Simulation summary

At the r²SCAN+SOC level, O substituting for N in MgTi4InN2 [P-6m2] (1 in 8) shows a density of states N(E) averaged over approximately E$_{F}$ ± 0.4 eV of 0.549 states/eV per atom.

At the PBEsol level, a Ni-for-Pt substitution (next to 3 Co, 3 Cu and 6 Pt) in Co$_{2}$Pt$_{2}$Cu$_{3}$ [R3m, rhombohedral] (Ni doping level: 12.5%) shows a density of states N(E) averaged over approximately E$_{F}$ ± 0.4 eV of 0.884 states/eV per atom, a spin polarization P close to the Fermi level of -55.63 %, a total spin magnetic moment of the cell of 14.12 μB and a max. atomic spin moment m$_{s}$ of 1.736 μB.

At the WC level, a neutral W vacancy (next to 4 Ta and 4 W) in Ta2W3 [R-3m] (35-atom cell) shows a density of states N(E) averaged over approximately E$_{F}$ ± 0.4 eV of 0.577 states/eV per atom.

At the HISS level, a Ge-for-In substitution in TiAl3-type Pd$_{3}$In [I4/mmm, tetragonal] (substitution level 1/8) shows a density of states N(E) averaged over approximately E$_{F}$ ± 0.4 eV of 0.249 states/eV per atom.

According to r2SCAN, an O-for-C substitution in Ti$_{3}$SiCN [P$\bar{3}$m1, trigonal] (substitution level 1/8) has a density of states N(E) averaged over approximately E$_{F}$ ± 0.4 eV of 0.354 states/eV per atom.

At the vdW-DF-cx level, Zn substituting for Al (site 2 of 2) in Hf4Nb2Al3C3 [C2/c] (1 in 6) shows a density of states N(E) averaged over approximately E$_{F}$ ± 0.4 eV of 0.378 states/eV per atom.

According to HSE03, Bi2ZnSr [I4/mmm] (remark: doubtful) has a density of states N(E) averaged over approximately E$_{F}$ ± 0.4 eV of 0.155 states/eV per atom.

At the MGGAC level, Zr$_{2}$TaSnSe$_{8}$ [Pm, monoclinic] shows a density of states N(E) averaged over approximately E$_{F}$ ± 0.4 eV of 0.231 states/eV per atom.

According to r2SCAN, a Ge-for-Si substitution (next to 5 Si, 4 V and 1 W) in TaV$_{2}$W$_{2}$Si$_{10}$ [I4/mmm, tetragonal] (Ge doping level: 10%) has a density of states N(E) averaged over approximately E$_{F}$ ± 0.4 eV of 0.264 states/eV per atom.

According to HSE06, Zr$_{3}$NbS$_{8}$ [R$\bar{3}$m, rhombohedral] has a density of states N(E) averaged over approximately E$_{F}$ ± 0.4 eV of 0.292 states/eV per atom.

At the HSE06 level, a neutral Mo-site vacancy in Ba2TiMoO6 [Fm-3m] (40 atoms/cell) (remark: doubtful) shows a density of states N(E) averaged over approximately E$_{F}$ ± 0.4 eV of 0.102 states/eV per atom.

At the HISS level, W3ReS7Se [P3m1] shows a density of states N(E) averaged over approximately E$_{F}$ ± 0.4 eV of 0.158 states/eV per atom.

According to r2SCAN, a La-for-Ba substitution in BaPt$_{3}$Cu$_{2}$ [P6/mmm, hexagonal] (substitution level 1/6) has a density of states N(E) averaged over approximately E$_{F}$ ± 0.4 eV of 0.438 states/eV per atom.

At the r2SCAN level, a Pb-for-Si substitution in MnP-type PtSi (Pb doping level: 6.25%) shows a density of states N(E) averaged over approximately E$_{F}$ ± 0.4 eV of 0.249 states/eV per atom.

At the HSE06 level, a Sn-for-Al substitution in Pt$_{2}$CuAl [P4/mmm, tetragonal] (substitution level 1/8) shows a density of states N(E) averaged over approximately E$_{F}$ ± 0.4 eV of 0.179 states/eV per atom.

According to HSE06, a Pb-for-In substitution in Mg$_{7}$In$_{2}$Ga$_{2}$ [C2/m, monoclinic] (substitution level 1/6) has a density of states N(E) averaged over approximately E$_{F}$ ± 0.4 eV of 0.317 states/eV per atom.

According to PBEsol, a Sb-for-Ti substitution in Ti$_{3}$AlC [C2/m, monoclinic] (substitution level 1/21) has a density of states N(E) averaged over approximately E$_{F}$ ± 0.4 eV of 0.710 states/eV per atom.

At the PBEsol level, a Sr-for-La substitution (site 2 of 2) in La$_{6}$IrCoPt$_{2}$ [R3, rhombohedral] (substitution level 1/24) shows a density of states N(E) averaged over approximately E$_{F}$ ± 0.4 eV of 0.760 states/eV per atom.

At the PBEsol level, Y$_{5}$S$_{7}$ [C2/m, monoclinic] shows a density of states N(E) averaged over approximately E$_{F}$ ± 0.4 eV of 0.174 states/eV per atom.

At the EV93 level, a neutral Ca vacancy in CaLaY2Ru [P4/mmm] (30-atom cell) shows a density of states N(E) averaged over approximately E$_{F}$ ± 0.4 eV of 1.042 states/eV per atom.

According to r²SCAN+SOC, the neutral Ta vacancy (site 2 of 2) in MgTa$_{3}$B$_{8}$ [P6/mmm, hexagonal] (48-atom simulation cell) has a density of states N(E) averaged over approximately E$_{F}$ ± 0.4 eV of 0.229 states/eV per atom.

At the PBEsol level, Nb substituting for V (next to 4 Al and 8 V) in V5Al3 [C2/m] (1 in 20) shows a density of states N(E) averaged over approximately E$_{F}$ ± 0.4 eV of 0.889 states/eV per atom.

According to PBEsol+SOC, Nb2MoSi2 [P4/mbm] has a density of states N(E) averaged over approximately E$_{F}$ ± 0.4 eV of 0.643 states/eV per atom.

At the PBEsol level, NbMo$_{4}$CuAl$_{2}$ [Pm, monoclinic] shows a density of states N(E) averaged over approximately E$_{F}$ ± 0.4 eV of 0.615 states/eV per atom.

According to MS0, Mg4Hf3ZrRh4Ga4 [P-43m] has a density of states N(E) averaged over approximately E$_{F}$ ± 0.4 eV of 0.431 states/eV per atom and a ΔE$_{mix}$ vs. F$\bar{4}$3m MgHfRhGa and F$\bar{4}$3m MgZrRhGa of -1.257 meV per atom.

At the r²SCAN+rVV10 level, the neutral La vacancy in La$_{3}$FeAl$_{3}$Si$_{2}$ [P31m, trigonal] (27-atom simulation cell) shows a density of states N(E) averaged over approximately E$_{F}$ ± 0.4 eV of 0.462 states/eV per atom, a spin polarization P close to the Fermi level of -0.59 %, a total spin magnetic moment of the cell of 6.655 μB and a max. atomic spin moment m$_{s}$ of 2.637 μB.

According to optPBE-vdW, Ag substituting for Cu (next to 8 Al, 1 Cu and 5 Ir) in Ir2Ni3Cu3Al8 [P4mm] (1 in 6) has a density of states N(E) averaged over approximately E$_{F}$ ± 0.4 eV of 0.342 states/eV per atom.

At the rMS-RPBEl level, a Co-for-Ru substitution in MnRuNiAl [F$\bar{4}$3m, cubic] (substitution level 1/8) shows a density of states N(E) averaged over approximately E$_{F}$ ± 0.4 eV of 0.512 states/eV per atom, a spin polarization P close to the Fermi level of 79.23 %, a total spin magnetic moment of the cell of 33.09 μB and a max. atomic spin moment m$_{s}$ of 3.393 μB.

According to r²SCAN+D3(BJ)-ATM+SOC, Hf$_{6}$Ta$_{4}$Ga$_{5}$Ge [C2/m, monoclinic] (closely spaced dopants) has a density of states N(E) averaged over approximately E$_{F}$ ± 0.4 eV of 0.422 states/eV per atom.

According to PBEsol, Bi substituting for Ti in δ′-Ti2N [I41/amd] (1 in 20) has a density of states N(E) averaged over approximately E$_{F}$ ± 0.4 eV of 0.591 states/eV per atom.

According to LDA, a Rh-for-Co substitution (site 1 of 2) in RuCo$_{4}$Cu$_{9}$ [P$\bar{6}$m2, hexagonal] (Rh doping level: 25%) has a density of states N(E) averaged over approximately E$_{F}$ ± 0.4 eV of 0.904 states/eV per atom, a spin polarization P close to the Fermi level of -35.64 %, a total spin magnetic moment of the cell of 4.287 μB and a max. atomic spin moment m$_{s}$ of 1.426 μB.

According to HSE06, ZrNiB4 [Cmmm] has a density of states N(E) averaged over approximately E$_{F}$ ± 0.4 eV of 0.227 states/eV per atom.